| compound | space group | system | method | average volume per atom [A^3/atom] |
|---|---|---|---|---|
| monoclinic MgB₂SeS₃ | No. 8 | +2.25% (100) biaxial strain | HSE06 | 19.0 |
| rhombohedral PdNiSi₄ | No. 166 | - | PBEsol | 14.5 |
| Y2Pt3Si | R-3m | - | HSE06 | 17.9 |
| TaNbAs4 | Cm | -3% uniaxial strain along [001] | GAM | 17.6 |